formula; symmetry; theory; remark; result
Ba6PTe2I3; C2/m, #12; HSE06; -; theoretical E_gap 0.00 eV
AgScCr2O8; I-4m2, #119; r2SCAN; -; "K/μ 3.50; speed of sound (longitudinal) 5.97 km s⁻¹; transverse sound velocity 2.71 km s⁻¹; average acoustic velocity 3.06 km s⁻¹; Debye temperature θ_D 394 K; minimum lattice thermal conductivity κ_min 1.2 W/m-K"
YMnRuGe2; I-4m2, #119; r2SCAN; -; "μ_0M 0.39 T; spin polarisation P(E_F) 25 %"
Na2Li2NpO4; C2/m; r2SCAN; -; "hole effective mass m_h* at 4° from the (100) normal 39 mₑ; hole effective mass along b 42 mₑ"
Sc3Pt3Zn2; P63/mcm, #193; r2SCAN; -; "distance between nearest zinc atoms 2.63 Å; distance between the nearest scandium and platinum atoms 2.71 Å"
tetragonal Heusler Rh2FeSb; -; r2SCAN; -; "volume-normalized absorption cross section of a small nanosphere in water (400–700 nm) 12 μm²/μm³; volume-normalized absorption cross section of a small nanosphere in water (700–1350 nm) 6.1 μm²/μm³"
V3Al2C; P4132, #213; r2SCAN; -; "ħω_p 2.05 eV; Fermi-surface rms average of v_F 1.95 ×10⁵ m/s; ρλ 24.4 ×10⁻¹⁶ Ω m²"
Sc2V4Zn3N3; C2/c, #15; r2SCAN; -; "distance between the nearest vanadium and nitrogen atoms 1.96 Å; distance between the nearest scandium and nitrogen atoms 2.20 Å; distance between nearest zinc atoms 2.60 Å"
Tl4GeBr6; P4/mnc, #128; r2SCAN+rVV10; -; "thallium electric field gradient (V_zz) -4.27 ×10²¹ V/m²; EFG asymmetry (Tl) 0.48; germanium electric field gradient (V_zz) -3.48 ×10²¹ V/m²; EFG asymmetry (Ge) 0.00; unsigned quadrupole coupling constant (QCC) of Ge 16.5 MHz; position of the highest-frequency peak in the germanium NQR spectrum 2.75 MHz"
RbRe3Br10; C2/m, #12; r2SCAN+rVV10; -; average electron effective mass 13.00 mₑ
Ba2H3F; Pmc21, #26; r2SCAN; -; "⟨V_Bader⟩(Ba) 26.1 Å³; ⟨V_Bader⟩(H) 12.9 Å³; ⟨V_Bader⟩(F) 16.4 Å³"
C14H20N6O8S2Zn; P-1, #2; r2SCAN+rVV10; -; "hole eff. mass (10° from [10−1]) 4.4 mₑ; hole eff. mass (11° from [101]) 4.8 mₑ; effective hole mass at 7 degrees from the direction perpendicular to the a–c plane 49 mₑ"
CaVF6; P-1, #2; r2SCAN+U shifted to the HSE06 gap; -; "refractive index for 589 nm light polarised at an angle of 60° to the b-axis 1.51; refractive index for 589 nm light polarised at an angle of 27° to the a-axis 1.52; index of refraction at 589 nm for light polarized 41° from the c-axis 1.53"
TlIrTeO6; Imma, #74; r2SCAN; With all its spins parallel, the crystal lies 49 meV per spin above this order in r2SCAN, which is far more than in the model. So its spins don't follow the model, and none of these values can be relied on; average iridium spin moment with its induced spin polarisation included 1.61 μB
Y2Pd7Al12; P-6, #174; r2SCAN; -; "4d orbital population per Y atom (occupied states) 2.0; barycentre of the filled part of the Y 4d band referenced to the Fermi energy -2.34 eV; 4d orbital population per Pd atom (occupied states) 9.3; barycentre of the filled part of the Pd 4d band referenced to the Fermi energy -4.22 eV; 3p orbital population per Al atom (occupied states) 2.2; barycentre of the filled part of the Al 3p band referenced to the Fermi energy -3.71 eV"
Fe2Pd8Pt; Immm; r2SCAN; -; "μ_0M 0.68 T; spin polarisation P(E_F) -44 %"
Rh5Sn3; Cmmm; r2SCAN; -; distance between the nearest rhodium and tin atoms 2.61 Å
Ba3Sc2O5Br2; I4/mmm, #139; r2SCAN+rVV10; -; "in-plane (ab) electron effective mass 0.51 mₑ; electron effective mass along c 2.2 mₑ"
Pd7InP2Te2; I4/mmm; r2SCAN; -; "ħω_p 4.77 eV; Fermi-surface rms average of v_F 7.74 ×10⁵ m/s; ρλ 18.1 ×10⁻¹⁶ Ω m²; lowest plasma frequency ω_p 1.84 eV; largest intraband plasma frequency 5.70 eV; ρ × λ (best axis) 13.3 ×10⁻¹⁶ Ω m²"
Ta2FeRu5B2; P4/mbm, #127; r2SCAN; -; "G-modulus 157 GPa; Young's modulus (Y) 398 GPa; Poisson ratio (ν) 0.27; ρ_calc 12.4 g/cm3; bulk modulus 290 GPa; elastic anisotropy (universal index) 0.02"
Hf3NiIr2ZnAl2; Amm2, #38; r2SCAN; -; "3d orbital population per Zn atom (occupied states) 9.9; barycentre of the filled part of the Zn 3d band referenced to the Fermi energy -7.21 eV; 3p orbital population per Al atom (occupied states) 2.4; barycentre of the filled part of the Al 3p band referenced to the Fermi energy -3.30 eV"
CuFe5(PO4)6; R3; r2SCAN+U; -; "K/μ 2.62; speed of sound (longitudinal) 8.00 km s⁻¹; transverse sound velocity 4.02 km s⁻¹; average acoustic velocity 4.51 km s⁻¹; Debye temperature θ_D 591 K; minimum lattice thermal conductivity κ_min 1.7 W/m-K"
ordered Rb0.875Na0.125Ge; Pa-3, #205; r2SCAN; -; "distance between nearest germanium atoms 2.53 Å; distance between the nearest sodium and germanium atoms 2.98 Å; distance between the nearest rubidium and germanium atoms 3.54 Å"
MnPt2; Cmcm, #63; r2SCAN; -; "unscreened Drude plasma energy 3.99 eV; lowest of the three principal unscreened plasma energies 3.25 eV; LSPR quality factor −ε′/ε″ (λ = 633 nm) 0.04; opaque-surface solar absorptance α_sol 37 %; visible transmittance T_vis at a film thickness of 10 nm 14 %; energy width ΔE of the hyperbolic window 0.00 eV"